Relaxed structures from a DFT study of interstitial H in amorphous In-W-Zn oxide (In:W:Zn = 3:1:2)

They can include metastable forms and reference structures, such as a clean host or a free molecule. Learned potentials proposed many of the starting structures, and made any amorphous part.

A periodic cell (HIn30O95W10Zn20, charge +1), relaxed in r2SCAN:
156
Lattice="12.6361 0 0 0 12.6361 0 0 0 12.6361" pbc="T T T"
O 2.89 6.912 0.086
Zn 11.713 0.863 0.205
In 2.588 0.051 0.409
O 9.614 5.465 0.431
W 12.342 10.262 0.398
O 11.095 11.655 0.472
O 9.963 1.614 0.59
O 4.481 4.254 0.725
In 4.806 6.411 0.713
O 0.96 8.787 0.702
Zn 11.578 5.469 1.013
O 0.754 1.274 1.051
O 3.85 1.631 1.07
O 11.14 8.926 1.116
In 8.802 12.324 1.08
O 1.02 5.311 1.213
O 6.651 9.233 1.21
O 6.862 5.945 1.299
In 9.067 9.088 1.335
In 0.92 3.268 1.576
O 6.455 12.205 1.6
Zn 1.683 7.043 1.741
O 3.503 9.537 1.741
O 6.203 2.529 1.996
In 5.243 10.594 2.02
W 4.398 2.986 2.059
O 11.637 3.668 2.24
Zn 6.982 4.303 2.408
O 12.633 10.762 2.391
O 2.392 12.092 2.401
O 9.222 10.797 2.616
Zn 0.526 0.211 2.697
In 10.012 2.357 2.657
O 11.217 6.324 2.739
O 4.659 7.071 2.687
O 8.599 0.879 2.807
O 2.7 3.383 2.809
Zn 11.912 8.089 2.808
In 6.64 7.817 2.875
O 8.692 7.823 2.884
In 1.914 10.001 3.046
O 8.725 4.132 3.056
In 6.63 0.839 3.345
Zn 9.255 6.074 3.256
O 11.332 0.539 3.368
O 1.253 7.956 3.389
O 5.181 4.306 3.529
O 4.584 1.62 3.842
O 6.432 9.754 3.829
In 10.975 11.18 3.824
O 4.598 11.398 3.948
O 1.194 1.39 4.236
In 11.531 4.784 4.212
In 3.005 0.162 4.275
O 11.339 9.172 4.313
Zn 8.2 10.565 4.303
O 0.89 5.005 4.565
In 4.747 6.143 4.599
O 10.606 2.907 4.731
O 6.635 6.947 4.785
O 1.893 11.028 4.845
In 1.869 3.236 4.869
O 6.993 12.042 4.944
O 7.303 2.285 5.084
O 9.748 5.509 5.079
Zn 1.276 6.857 5.081
Zn 8.766 3.701 5.167
In 5.386 3.062 5.343
In 11.712 1.31 5.377
W 5.482 10.486 5.386
O 4.269 9.198 5.599
O 9.669 10.48 5.593
O 3.114 6.638 5.881
O 12.154 7.493 6.026
O 11.877 11.989 5.957
O 3.463 3.342 6.083
W 10.848 8.724 6.091
O 5.558 4.936 6.355
Zn 7.322 7.698 6.369
O 6.833 9.644 6.395
In 7.613 0.664 6.486
O 9.339 7.828 6.524
O 2.662 0.397 6.551
O 0.477 2.5 6.563
O 4.881 11.719 6.631
In 1.066 11.265 6.701
O 9.671 0.946 6.86
O 11.712 4.79 6.87
Zn 9.916 5.636 6.996
O 5.593 1.554 7.134
O 8.621 4.072 7.232
Zn 10.204 11.653 7.169
In 3.705 5.031 7.395
In 3.464 8.348 7.366
O 11.355 9.696 7.506
W 4.088 0.623 7.627
O 1.818 9.517 7.605
Zn 6.981 4.948 7.748
W 0.164 3.791 7.815
O 1.675 4.73 7.756
O 7.455 11.927 8.045
Zn 9.458 2.529 8.141
O 6.973 6.886 8.199
Zn 6.896 10.092 8.36
O 3.415 2.139 8.578
O 3.822 6.705 8.621
O 11.377 2.652 8.671
O 10.334 6.417 8.727
O 5.064 9.275 8.657
O 0.532 11.7 8.712
H 5.565 3.22 8.777
O 5.586 4.155 9.039
O 4.045 12.268 9.074
Zn 8.613 7.246 9.267
O 0.264 7.687 9.43
O 9.994 11.663 9.393
O 1.079 2.769 9.467
In 0.828 9.772 9.469
O 12.258 4.81 9.587
Zn 11.743 12.524 9.56
O 8.453 1.934 9.69
In 5.42 7.382 9.725
O 8.081 9.103 9.733
In 8.021 12.55 9.916
W 11.627 6.679 10.099
W 2.816 2.507 10.336
In 4.42 10.585 10.294
O 8.325 5.761 10.549
W 11.943 3.084 10.593
O 2.56 9.67 10.551
In 9.931 9.905 10.565
O 6.435 11.227 10.668
O 10.466 7.867 10.794
O 11.766 1.251 10.886
O 4.579 2.241 10.929
O 2.8 4.216 10.979
O 10.364 3.653 11.136
O 11.993 10.043 11.127
In 5.523 4.033 11.225
O 2.173 1.172 11.269
O 5.77 6.087 11.431
O 5.024 8.725 11.41
In 8.711 2.438 11.72
O 12.269 6.149 11.747
In 6.984 9.446 11.743
O 7.732 0.569 11.982
O 0.348 3.453 12.003
Zn 1.615 5.467 11.979
O 7.366 3.94 12.239
W 8.081 5.869 12.315
O 8.813 10.45 12.311
O 4.235 11.588 12.295
Zn 5.923 12.543 12.318
O 8.164 7.697 12.378
In 2.907 9.039 12.455
O 1.178 11.224 12.596

A periodic cell (HIn30O95W10Zn20, charge +1), relaxed in HSE06:
156
Lattice="12.6361 0 0 0 12.6361 0 0 0 12.6361" pbc="T T T"
O 2.913 6.916 0.114
Zn 11.725 0.856 0.178
In 2.597 0.052 0.408
O 9.625 5.456 0.415
W 12.354 10.269 0.378
O 11.09 11.644 0.472
O 9.981 1.62 0.598
O 4.496 4.225 0.742
In 4.819 6.357 0.717
O 0.983 8.834 0.675
O 0.762 1.293 1.038
Zn 11.578 5.465 1.019
O 3.858 1.625 1.08
O 11.153 8.937 1.112
In 8.823 12.317 1.078
O 1.006 5.318 1.197
O 6.628 9.223 1.225
O 6.873 5.903 1.281
In 9.088 9.072 1.341
In 0.917 3.277 1.543
O 6.431 12.195 1.643
Zn 1.715 7.036 1.746
O 3.503 9.556 1.759
O 6.198 2.514 2.016
W 4.4 2.969 2.065
In 5.251 10.578 2.075
O 11.653 3.652 2.256
Zn 6.997 4.277 2.412
O 0.008 10.761 2.377
O 2.402 12.098 2.4
O 9.209 10.792 2.596
Zn 0.546 0.198 2.652
In 10.022 2.346 2.66
O 11.218 6.314 2.745
O 4.689 7.045 2.672
O 8.608 0.872 2.794
O 2.695 3.391 2.777
Zn 11.923 8.081 2.787
In 6.639 7.832 2.884
O 8.678 7.796 2.857
In 1.908 10.012 3.047
O 8.736 4.104 3.081
O 11.361 0.522 3.336
Zn 9.264 6.066 3.289
In 6.648 0.847 3.358
O 1.262 7.964 3.368
O 5.172 4.293 3.533
O 4.563 1.618 3.842
O 6.42 9.753 3.849
In 10.963 11.179 3.757
O 4.575 11.374 3.98
O 1.223 1.423 4.214
In 11.537 4.762 4.198
In 3.003 0.15 4.278
O 11.335 9.183 4.271
Zn 8.18 10.591 4.287
O 0.885 5.009 4.554
In 4.769 6.136 4.587
O 10.646 2.865 4.731
In 1.907 3.274 4.828
O 6.635 6.954 4.783
O 1.855 11.039 4.843
O 6.965 12.044 4.952
O 7.271 2.257 5.102
O 9.78 5.474 5.087
Zn 1.282 6.862 5.063
Zn 8.792 3.648 5.188
In 11.886 1.334 5.27
In 5.375 3.058 5.339
W 5.471 10.498 5.418
O 9.694 10.523 5.518
O 4.281 9.201 5.634
O 3.131 6.645 5.851
O 12.164 7.535 6.002
W 10.858 8.748 6.04
O 11.912 12.072 5.977
O 3.461 3.363 6.07
O 5.55 4.93 6.344
Zn 7.33 7.718 6.364
O 6.834 9.665 6.403
In 7.53 0.633 6.533
O 0.526 2.548 6.545
O 9.355 7.87 6.469
O 2.658 0.381 6.556
O 4.868 11.717 6.635
In 1.042 11.237 6.716
O 9.536 0.916 6.947
O 11.762 4.816 6.884
Zn 9.941 5.602 7.001
O 5.541 1.547 7.141
Zn 10.227 11.713 7.056
O 8.625 4.063 7.229
In 3.69 5.067 7.347
In 3.472 8.362 7.381
O 11.357 9.756 7.415
O 1.832 9.52 7.628
W 4.047 0.631 7.651
Zn 6.983 4.953 7.73
W 0.188 3.797 7.815
O 1.694 4.733 7.798
O 7.324 11.945 8.12
Zn 9.433 2.51 8.173
O 6.976 6.891 8.197
Zn 6.886 10.083 8.387
O 3.376 2.121 8.588
O 11.383 2.683 8.644
O 3.844 6.711 8.594
O 10.327 6.425 8.719
O 5.052 9.269 8.682
O 0.509 11.661 8.728
H 5.582 3.21 8.759
O 5.636 4.136 9.03
O 4.016 12.242 9.062
Zn 8.607 7.243 9.282
O 0.245 7.707 9.408
O 1.061 2.779 9.466
In 0.866 9.771 9.502
O 9.952 11.641 9.482
O 12.248 4.825 9.586
Zn 11.708 12.468 9.586
O 8.427 1.92 9.732
In 5.419 7.379 9.724
O 8.058 9.091 9.769
In 8.013 12.538 9.941
W 11.629 6.688 10.074
W 2.799 2.55 10.349
In 4.43 10.589 10.31
W 11.921 3.086 10.568
O 8.301 5.759 10.57
O 2.575 9.677 10.593
In 9.909 9.888 10.605
O 6.43 11.217 10.734
O 10.463 7.86 10.769
O 11.755 1.26 10.856
O 4.559 2.309 10.899
O 2.735 4.234 10.986
O 10.341 3.641 11.087
O 11.991 10.027 11.136
In 5.605 4.026 11.181
O 2.178 1.24 11.305
O 5.747 6.071 11.424
O 5.03 8.712 11.408
In 8.726 2.413 11.738
O 12.275 6.186 11.716
In 6.976 9.425 11.772
O 7.754 0.545 12.017
O 0.281 3.458 11.995
Zn 1.593 5.52 11.966
O 7.394 3.923 12.237
W 8.092 5.861 12.329
O 8.804 10.414 12.34
O 4.212 11.596 12.281
O 8.163 7.677 12.403
Zn 5.938 12.497 12.363
In 2.959 9.027 12.477
O 1.128 11.296 12.584

A periodic cell (In30O95W10Zn20), relaxed in r2SCAN:
155
Lattice="12.6361 0 0 0 12.6361 0 0 0 12.6361" pbc="T T T"
O 2.921 6.902 0.113
Zn 11.758 0.833 0.241
In 2.637 0.026 0.433
O 9.634 5.412 0.437
W 12.379 10.26 0.408
O 11.087 11.634 0.497
O 10.009 1.606 0.617
In 4.833 6.314 0.72
O 1.024 8.835 0.691
O 4.438 4.22 0.795
Zn 11.591 5.443 1.048
O 0.786 1.272 1.092
O 3.907 1.575 1.098
O 11.183 8.905 1.131
In 8.854 12.286 1.093
O 6.664 9.184 1.195
O 1.043 5.312 1.254
O 6.909 5.885 1.323
In 9.107 9.057 1.342
In 0.957 3.265 1.613
O 6.496 12.168 1.613
Zn 1.767 7.032 1.774
O 3.54 9.523 1.762
O 6.24 2.504 2.019
W 4.426 2.951 2.081
In 5.295 10.554 2.056
O 11.666 3.653 2.275
O 0.025 10.754 2.401
O 2.42 12.074 2.424
Zn 7.007 4.269 2.463
O 9.246 10.759 2.635
Zn 0.566 0.203 2.728
In 10.044 2.336 2.686
O 4.676 7.016 2.682
O 8.638 0.848 2.817
O 11.235 6.304 2.772
Zn 11.945 8.066 2.818
O 2.723 3.318 2.856
In 6.654 7.788 2.866
O 8.713 7.795 2.887
O 8.76 4.107 3.093
In 1.944 9.989 3.058
Zn 9.274 6.055 3.302
O 11.366 0.521 3.393
In 6.665 0.812 3.355
O 1.283 7.94 3.395
O 5.206 4.268 3.548
O 6.453 9.725 3.82
In 10.994 11.163 3.832
O 4.627 1.578 3.88
O 4.626 11.373 3.962
In 11.567 4.76 4.242
In 3.042 0.141 4.304
O 1.225 1.366 4.286
O 11.382 9.158 4.322
Zn 8.216 10.506 4.328
O 0.929 4.969 4.578
In 4.772 6.114 4.621
O 10.642 2.881 4.764
O 6.678 6.908 4.761
In 1.931 3.215 4.926
O 1.918 11.008 4.86
O 7.023 12.011 4.948
O 7.346 2.255 5.103
O 9.785 5.478 5.115
Zn 1.328 6.822 5.097
Zn 8.798 3.671 5.204
In 11.769 1.294 5.399
In 5.426 3.036 5.362
W 5.494 10.476 5.414
O 4.303 9.156 5.585
O 9.71 10.469 5.598
O 3.143 6.606 5.887
O 12.208 7.484 6.038
O 11.911 11.978 5.993
W 10.897 8.709 6.101
O 3.519 3.269 6.155
O 5.595 4.928 6.309
Zn 7.358 7.666 6.343
O 6.881 9.619 6.369
In 7.642 0.621 6.497
O 9.389 7.812 6.507
O 2.695 0.362 6.579
O 0.515 2.487 6.594
O 4.891 11.671 6.649
In 1.107 11.269 6.725
O 9.69 0.922 6.891
O 11.772 4.794 6.911
Zn 9.952 5.596 7.031
O 5.626 1.487 7.112
Zn 10.233 11.634 7.189
O 8.639 4.055 7.264
In 3.472 8.327 7.34
In 3.836 4.958 7.539
O 11.379 9.68 7.528
O 1.846 9.522 7.621
W 4.098 0.674 7.67
O 1.752 4.676 7.774
Zn 6.969 4.894 7.773
W 0.222 3.779 7.853
O 7.507 11.867 8.05
Zn 9.481 2.506 8.168
O 7.026 6.897 8.159
Zn 6.931 10.027 8.343
O 3.413 2.142 8.612
O 3.721 6.752 8.646
O 5.109 9.227 8.642
O 11.401 2.64 8.684
O 10.361 6.406 8.748
O 0.567 11.694 8.741
O 5.462 4.551 8.985
O 4.135 12.28 9.089
Zn 8.626 7.218 9.267
O 10.025 11.645 9.418
O 1.087 2.751 9.5
O 0.287 7.677 9.454
In 0.859 9.758 9.485
O 12.296 4.806 9.619
Zn 11.771 12.501 9.59
O 8.448 1.91 9.708
In 5.421 7.247 9.682
O 8.122 9.08 9.743
In 8.04 12.515 9.921
W 11.654 6.661 10.12
In 4.462 10.538 10.254
W 2.862 2.56 10.397
W 11.969 3.054 10.61
O 8.324 5.737 10.554
O 2.577 9.702 10.585
In 9.957 9.882 10.583
O 6.464 11.195 10.69
O 10.491 7.843 10.818
O 11.787 1.224 10.919
O 4.617 2.329 10.932
In 5.759 4.044 10.925
O 2.741 4.253 11.006
O 10.371 3.632 11.1
O 12.016 10.027 11.141
O 2.222 1.245 11.353
O 5.041 8.681 11.368
O 5.849 6.08 11.492
In 8.76 2.392 11.742
In 7.003 9.382 11.73
O 12.284 6.147 11.783
O 7.786 0.519 11.998
Zn 1.601 5.498 12.012
O 0.319 3.443 12.05
O 7.399 3.892 12.205
W 8.098 5.84 12.331
O 8.828 10.402 12.322
O 4.256 11.546 12.287
Zn 5.971 12.464 12.336
O 8.213 7.661 12.398
In 3.008 9.018 12.458
O 1.141 11.31 12.588

A periodic cell (HIn30O95W10Zn20, charge -1), relaxed in r2SCAN:
156
Lattice="12.6361 0 0 0 12.6361 0 0 0 12.6361" pbc="T T T"
O 2.985 6.952 0.102
Zn 11.772 0.879 0.249
In 2.607 0.119 0.335
O 9.661 5.403 0.414
W 12.361 10.349 0.367
In 4.875 6.221 0.53
O 11.009 11.701 0.493
O 10.021 1.687 0.598
O 1.049 9.058 0.674
O 0.829 1.378 1.049
O 4.459 4.215 0.952
O 3.948 1.541 1.149
Zn 11.632 5.478 1.054
O 11.195 8.941 1.098
In 8.871 12.302 1.09
O 6.514 9.162 1.178
O 6.847 5.907 1.294
In 9.131 9.007 1.349
O 1.119 5.446 1.416
In 1.021 3.373 1.556
O 6.51 12.198 1.629
O 3.553 9.435 1.838
In 5.226 10.63 1.996
O 6.274 2.517 2.083
Zn 2.371 6.833 2.139
W 4.443 2.903 2.157
O 11.714 3.695 2.296
O 0.001 10.83 2.369
O 2.421 12.082 2.35
Zn 6.976 4.317 2.5
In 10.063 2.375 2.649
O 4.409 6.811 2.621
O 9.224 10.746 2.597
Zn 0.583 0.254 2.657
O 11.18 6.355 2.745
Zn 12.066 8.045 2.713
O 8.673 0.861 2.821
In 6.494 7.773 2.796
O 2.729 3.315 2.895
O 8.572 7.795 2.878
In 1.898 9.998 2.998
O 8.748 4.125 3.087
O 11.378 0.555 3.321
Zn 9.24 6.096 3.296
In 6.704 0.828 3.384
O 1.327 7.928 3.388
O 5.25 4.235 3.676
O 6.418 9.706 3.776
In 10.979 11.188 3.765
O 4.619 1.573 3.924
O 4.603 11.376 3.928
In 11.546 4.795 4.208
O 11.379 9.148 4.234
In 3.019 0.117 4.275
O 1.215 1.36 4.267
Zn 8.179 10.477 4.263
O 0.901 4.994 4.588
O 10.647 2.887 4.74
In 4.685 6.034 4.653
O 6.549 6.881 4.7
O 1.879 10.983 4.812
In 1.888 3.225 4.904
O 7.017 11.991 4.938
O 9.766 5.505 5.088
Zn 1.264 6.846 5.122
O 7.322 2.24 5.156
Zn 8.817 3.647 5.186
In 11.817 1.313 5.319
W 5.469 10.463 5.369
In 5.394 3.003 5.473
O 4.282 9.127 5.537
O 9.7 10.493 5.493
O 3.091 6.607 5.893
O 11.906 12 5.913
O 12.158 7.475 6.004
W 10.856 8.722 5.998
O 3.453 3.33 6.149
Zn 7.308 7.665 6.259
O 6.859 9.593 6.344
O 9.319 7.863 6.365
O 2.662 0.289 6.527
In 7.581 0.593 6.531
O 5.548 4.881 6.523
O 0.548 2.481 6.595
O 4.887 11.632 6.596
In 1.081 11.274 6.684
O 9.638 0.882 6.897
O 11.654 4.677 6.887
Zn 9.96 5.646 7.003
Zn 10.259 11.64 7.096
O 5.535 1.49 7.17
O 8.728 4.039 7.208
In 3.466 8.382 7.313
O 11.319 9.723 7.412
In 3.641 4.986 7.545
O 1.842 9.563 7.635
W 3.993 0.651 7.711
O 1.565 4.828 7.689
Zn 7.086 4.927 7.701
W 0.162 3.753 7.847
O 7.02 6.876 8.129
O 7.431 11.873 8.085
Zn 9.502 2.475 8.169
Zn 6.905 10.041 8.293
O 3.181 1.921 8.65
O 10.373 6.603 8.632
O 3.802 6.811 8.586
O 5.097 9.286 8.643
O 11.44 2.536 8.673
O 0.469 11.71 8.688
H 6.842 3.901 9.039
O 4.133 12.165 9.051
Zn 8.632 7.293 9.22
O 0.281 7.745 9.431
O 3.985 4.176 9.458
In 0.866 9.833 9.508
O 9.999 11.66 9.458
Zn 11.714 12.608 9.545
O 1.067 3.053 9.632
O 12.114 4.888 9.582
O 8.445 1.863 9.688
In 5.434 7.389 9.66
O 8.064 9.11 9.736
In 8.022 12.493 9.946
W 11.645 6.72 10.079
In 4.463 10.56 10.309
W 3.012 2.816 10.505
In 5.906 4.006 10.537
O 8.454 5.82 10.531
W 11.953 3.107 10.633
O 2.568 9.747 10.635
In 9.933 9.896 10.591
O 10.444 7.859 10.806
O 6.437 11.232 10.779
O 11.845 1.272 10.94
O 10.267 3.631 10.872
O 4.736 2.375 11.094
O 11.993 10.042 11.127
O 2.424 1.27 11.201
O 5.863 6.009 11.273
O 5.038 8.679 11.371
In 8.759 2.408 11.714
O 2.493 4.046 11.708
O 12.312 6.263 11.769
In 6.995 9.386 11.763
O 7.801 0.539 12.02
O 7.405 3.95 12.133
O 12.609 3.584 12.207
Zn 1.554 5.714 12.152
W 8.134 5.803 12.28
O 8.81 10.365 12.341
O 8.16 7.642 12.425
O 4.25 11.494 12.411
Zn 5.956 12.532 12.372
In 3.031 9.046 12.506
O 0.994 11.535 12.495

A periodic cell (HIn30O95W10Zn20, charge -1), relaxed in HSE06:
156
Lattice="12.6361 0 0 0 12.6361 0 0 0 12.6361" pbc="T T T"
O 3.006 6.953 0.119
Zn 11.773 0.877 0.225
In 2.608 0.126 0.33
W 12.379 10.347 0.346
O 9.643 5.403 0.413
In 4.878 6.194 0.539
O 11.011 11.691 0.491
O 10.027 1.692 0.599
O 1.044 9.06 0.597
O 0.829 1.389 1.042
O 4.458 4.202 0.977
Zn 11.631 5.471 1.043
O 11.21 8.949 1.095
In 8.887 12.294 1.077
O 3.926 1.554 1.167
O 6.419 9.131 1.186
O 6.843 5.879 1.285
O 1.12 5.434 1.398
In 9.164 8.98 1.354
In 1.011 3.372 1.545
O 6.479 12.183 1.667
O 3.516 9.46 1.838
In 5.203 10.622 2.029
O 6.255 2.502 2.097
Zn 2.382 6.829 2.133
W 4.431 2.897 2.174
O 11.713 3.683 2.29
O 0.024 10.811 2.346
O 2.429 12.091 2.354
Zn 6.979 4.293 2.493
Zn 0.606 0.25 2.631
In 10.06 2.367 2.643
O 4.425 6.804 2.625
O 9.215 10.737 2.568
O 11.181 6.345 2.735
Zn 12.08 8.031 2.699
O 8.678 0.848 2.801
In 6.486 7.78 2.804
O 8.555 7.773 2.849
O 2.719 3.334 2.884
In 1.898 10.011 3.023
O 8.747 4.1 3.101
O 11.405 0.533 3.303
Zn 9.245 6.088 3.307
In 6.717 0.835 3.388
O 1.337 7.935 3.37
O 5.239 4.227 3.682
In 10.977 11.178 3.682
O 6.411 9.709 3.793
O 4.599 1.576 3.925
O 4.582 11.357 3.954
O 1.251 1.397 4.246
In 11.544 4.78 4.187
O 11.383 9.158 4.198
Zn 8.167 10.515 4.234
In 3.018 0.115 4.279
O 0.886 5 4.58
O 10.673 2.857 4.725
In 4.702 6.028 4.654
O 6.543 6.899 4.702
O 1.851 11.004 4.819
In 1.912 3.263 4.888
O 6.997 11.998 4.943
O 9.791 5.485 5.084
Zn 1.275 6.847 5.114
In 11.927 1.336 5.247
O 7.295 2.217 5.165
Zn 8.834 3.613 5.198
W 5.473 10.467 5.385
O 9.726 10.529 5.412
In 5.385 3 5.471
O 4.298 9.138 5.573
O 3.109 6.612 5.876
O 11.95 12.077 5.941
O 12.167 7.524 5.989
W 10.865 8.749 5.955
O 3.455 3.352 6.137
Zn 7.314 7.686 6.261
O 9.336 7.898 6.315
O 6.864 9.617 6.357
O 2.66 0.274 6.541
O 5.55 4.873 6.511
In 7.51 0.576 6.567
O 0.57 2.524 6.576
O 4.89 11.636 6.596
In 1.073 11.263 6.709
O 11.688 4.708 6.895
O 9.531 0.862 6.962
Zn 9.976 5.627 7.004
Zn 10.27 11.7 6.957
O 5.502 1.486 7.173
O 8.727 4.037 7.204
In 3.473 8.384 7.327
O 11.303 9.777 7.341
In 3.648 4.995 7.533
O 1.849 9.554 7.638
W 3.98 0.633 7.721
O 1.577 4.845 7.704
Zn 7.083 4.932 7.693
W 0.18 3.771 7.841
O 7.026 6.88 8.13
O 7.348 11.892 8.144
Zn 9.487 2.47 8.199
Zn 6.9 10.042 8.325
O 10.371 6.604 8.637
O 3.828 6.811 8.569
O 3.179 1.894 8.66
O 11.441 2.595 8.658
O 5.089 9.282 8.66
O 0.461 11.658 8.717
O 4.116 12.138 9.042
H 6.869 3.888 9.051
Zn 8.63 7.291 9.236
O 4.015 4.152 9.41
O 0.273 7.746 9.434
In 0.9 9.807 9.524
O 1.067 3.057 9.606
O 12.122 4.903 9.587
O 9.953 11.651 9.613
Zn 11.699 12.487 9.633
O 8.426 1.864 9.725
In 5.437 7.393 9.663
O 8.043 9.096 9.775
In 8.01 12.497 9.976
W 11.646 6.719 10.072
In 4.474 10.564 10.323
W 3.03 2.835 10.488
In 5.918 4.017 10.524
W 11.964 3.097 10.61
O 8.442 5.822 10.552
In 9.902 9.87 10.65
O 2.586 9.743 10.65
O 10.449 7.852 10.802
O 6.437 11.22 10.825
O 11.861 1.273 10.911
O 10.29 3.607 10.882
O 4.736 2.412 11.088
O 11.988 10.05 11.127
O 2.436 1.322 11.221
O 5.846 6.004 11.272
O 5.036 8.676 11.362
O 2.518 4.097 11.635
In 8.762 2.406 11.726
O 12.304 6.27 11.755
In 6.974 9.37 11.801
O 7.809 0.533 12.051
O 7.412 3.948 12.125
Zn 1.557 5.729 12.143
O 0.002 3.572 12.17
W 8.123 5.796 12.289
O 8.785 10.328 12.387
O 4.231 11.507 12.405
Zn 5.963 12.508 12.408
O 8.139 7.628 12.451
In 3.056 9.036 12.51
O 0.981 11.558 12.499

A periodic cell (In30O95W10Zn20), relaxed in r2SCAN:
155
Lattice="12.6361 0 0 0 12.6361 0 0 0 12.6361" pbc="T T T"
Zn 11.736 0.866 0.234
O 3.017 6.964 0.156
W 12.356 10.333 0.346
In 2.621 0.115 0.358
O 9.687 5.394 0.429
O 10.973 11.671 0.464
O 9.989 1.668 0.588
In 5.028 6.728 0.645
O 0.967 8.976 0.589
O 4.597 4.329 0.831
O 0.811 1.36 1.017
Zn 11.661 5.462 1.063
O 6.094 8.751 1.142
O 11.212 8.908 1.115
In 8.849 12.273 1.078
O 3.824 1.69 1.161
O 1.123 5.415 1.41
O 6.913 5.913 1.371
In 9.202 8.956 1.41
In 1.009 3.339 1.571
O 6.463 12.07 1.626
O 3.424 9.42 1.822
O 6.238 2.503 2.039
In 5.147 10.525 1.995
W 4.445 3.04 2.11
Zn 2.382 6.796 2.168
O 11.71 3.665 2.31
O 12.633 10.813 2.35
O 2.415 12.087 2.358
Zn 7.012 4.279 2.47
Zn 0.579 0.233 2.616
In 10.045 2.345 2.643
O 9.212 10.73 2.603
Zn 12.081 8.007 2.718
O 8.621 0.841 2.797
O 11.171 6.33 2.758
O 4.396 6.829 2.752
O 2.772 3.487 2.881
In 6.542 7.734 2.984
O 8.603 7.802 2.967
O 8.764 4.095 3.101
In 1.859 9.991 3.051
O 11.381 0.548 3.277
In 6.646 0.79 3.342
Zn 9.247 6.061 3.314
O 1.319 7.913 3.401
O 5.266 4.235 3.666
O 6.412 9.71 3.744
In 10.976 11.183 3.745
O 4.611 1.573 3.895
O 4.566 11.337 3.93
O 1.247 1.447 4.182
In 11.537 4.767 4.218
O 11.387 9.14 4.228
In 3.017 0.142 4.259
Zn 8.163 10.511 4.27
O 0.888 5.018 4.586
In 4.66 6.003 4.727
O 10.649 2.853 4.751
O 6.551 6.823 4.847
O 1.864 11.022 4.822
In 1.924 3.29 4.899
O 6.968 11.991 4.936
O 9.752 5.464 5.125
Zn 1.268 6.851 5.148
In 11.92 1.333 5.24
O 7.332 2.225 5.165
Zn 8.826 3.599 5.207
In 5.398 2.962 5.448
W 5.441 10.46 5.375
O 9.702 10.506 5.466
O 4.3 9.094 5.558
O 3.072 6.59 5.944
O 11.929 12.031 5.861
O 12.171 7.495 6.032
W 10.873 8.736 5.993
O 3.478 3.339 6.149
Zn 7.35 7.723 6.319
O 6.867 9.623 6.334
O 9.343 7.877 6.39
O 2.638 0.312 6.518
In 7.554 0.565 6.544
O 0.577 2.491 6.576
O 5.553 4.807 6.578
O 4.835 11.611 6.606
In 1.063 11.257 6.697
O 11.729 4.722 6.876
O 9.584 0.844 6.969
Zn 10.011 5.63 7.027
Zn 10.293 11.669 7.006
O 5.52 1.45 7.142
O 8.736 4.02 7.27
In 3.454 8.314 7.334
O 11.342 9.783 7.376
Zn 7.179 5.025 7.501
O 1.848 9.543 7.624
W 3.982 0.627 7.691
In 3.712 4.869 7.691
W 0.18 3.74 7.848
O 1.634 4.761 7.769
O 7.334 11.867 8.118
Zn 9.492 2.434 8.213
O 7.042 6.854 8.163
Zn 6.892 10.021 8.322
O 3.205 1.963 8.614
O 3.823 6.743 8.625
O 5.092 9.235 8.629
O 11.434 2.577 8.655
O 10.372 6.558 8.673
O 0.431 11.694 8.689
O 4.062 12.16 9.052
Zn 8.654 7.261 9.281
O 0.286 7.725 9.43
In 0.836 9.808 9.48
O 1.074 2.978 9.632
O 4.201 4.085 9.612
O 12.148 4.866 9.602
O 9.917 11.645 9.612
Zn 11.662 12.488 9.627
O 8.367 1.882 9.694
In 5.459 7.337 9.675
O 8.022 9.059 9.795
In 7.96 12.5 9.96
W 11.669 6.699 10.109
In 4.446 10.528 10.276
W 2.95 2.685 10.466
W 11.928 3.094 10.632
O 8.431 5.796 10.583
O 2.542 9.749 10.599
In 9.868 9.866 10.682
O 10.46 7.84 10.831
O 6.405 11.181 10.806
O 11.825 1.257 10.92
O 10.245 3.606 10.887
O 11.961 10.066 11.107
O 2.342 1.171 11.175
O 4.649 2.154 11.18
O 4.994 8.654 11.336
In 5.459 4.039 11.379
O 5.914 6.092 11.412
In 8.711 2.396 11.708
O 2.51 3.971 11.659
O 12.364 6.25 11.775
In 6.936 9.334 11.816
O 7.748 0.529 12.038
O 12.609 3.569 12.196
O 7.399 3.941 12.238
Zn 1.639 5.674 12.175
W 8.146 5.811 12.335
O 8.71 10.313 12.448
O 4.219 11.456 12.434
Zn 5.916 12.495 12.369
O 8.19 7.654 12.495
In 2.931 9.059 12.478
O 1.019 11.49 12.523
